Calculated properties

| Formula | System | Theory | Remark | Result |
|---|---|---|---|---|
| amorphous Si3N4 film surface with NH2 and NH site densities of 4.3 and 4.3 nm⁻², respectively | reaction N-H* + HfCl4 → N-HfCl3* + HCl at a full inhibitor layer of butanoic acid (bound by nPrCOOH + NH2* → C4H7O2* + NH3; 4.3 per nm²), simulation cell cross-section 1.16 nm² | r2SCAN+rVV10 | not checked against measurements; from a constrained structure, not a true saddle; its edge-sharing tetrahedra may be unusually reactive; one patch of a glass that a learned potential made; the slab has a lower form; the true top may be higher | ΔE‡ relative to the separated reactants 0.24 eV; barrier height measured from the adsorbed state 1.45 eV; inhibitor-induced shift in transition-state energy (inhibited minus uninhibited surface, each at its best site) 1.53 eV |
| amorphous SiO2 with 4.1 OH per nm² | reaction O-H* + HfCl4 → O-HfCl3* + HCl at a full inhibitor layer of benzotriazole (bound by benzotriazole + OH* → C6H4N3* + H2O; 2.1 per nm²), less one molecule per cell,, 1.45 nm² cell | ωB97M-V//r2SCAN+rVV10 | not checked against measurements; one patch of a glass that a learned potential made; the reference layer relaxed to a lower form; the slab has a lower form | ΔE‡ relative to the separated reactants -0.28 eV; barrier height measured from the adsorbed state 1.28 eV; inhibitor-induced shift in transition-state energy (inhibited minus uninhibited surface, each at its best site) 0.44 eV; reaction energy to the adsorbed products, relative to the separated reactants -0.59 eV; ΔE, separated reactants → separated products -0.62 eV |
| a-HfO2 (6.7 OH/nm²) | reaction O-[C6H11]* + Hf(NMe2)4 → O-Hf(NMe2)3* + [C6H11]NMe2 (Hf(NMe2)4 = tetrakis(dimethylamido)hafnium) at a full inhibitor layer of 3-hexyne (bound by hexyne + H* → C6H11*; 2.5 per nm²), less one molecule per cell,, simulation cell cross-section 1.19 nm² | rev-vdW-DF2//r2SCAN+rVV10 | not checked against measurements; an unconfirmed saddle; one patch of a glass that a learned potential made | ΔE‡ relative to the separated reactants 0.34 eV; barrier height measured from the adsorbed state 1.19 eV |
| clean ruthenium (0001) surface | reaction Ru(chd)(CO)3 → Ru(chd)(CO)2* + CO* (Ru(chd)(CO)3 = tricarbonyl(1,3-cyclohexadiene)ruthenium) at a full inhibitor layer of ethanol (bound by EtOH → C2H5O* + ½ H2; 5.7 per nm²), less one molecule per cell,, simulation cell cross-section 1.57 nm² | r2SCAN+rVV10 | not checked against measurements; the inhibitors move aside, over an unknown barrier; the top may be a constrained point on the way into the layer | ΔE‡ relative to the separated reactants 0.18 eV; inhibitor-induced shift in transition-state energy (inhibited minus uninhibited surface, each at its best site) 4.25 eV |
| bare W(110) | reaction [CH3S]* + HfCl4 → Cl* + [CH3S]HfCl3 at a full inhibitor layer of methanethiol (bound by MeSH → CH3S* + ½ H2; 8.1 per nm²), 1.48 nm² cell | optB88-vdW//r2SCAN+rVV10 | not checked against measurements; from a constrained structure, not a true saddle | ΔE‡ relative to the separated reactants 1.49 eV; barrier height measured from the adsorbed state 2.05 eV |
| a-Al2O3 (7.2 OH/nm²) | reaction O-H* + SiH2Cl2 → O-SiH2Cl* + HCl, simulation cell cross-section 1.11 nm² | rev-vdW-DF2//r2SCAN+rVV10 | r2SCAN+rVV10 missed its lab check on barriers; one patch of a glass that a learned potential made; other bonds change too; the saddle covers only part of the step; the slab has a lower form | ΔE‡ relative to the separated reactants -0.73 eV |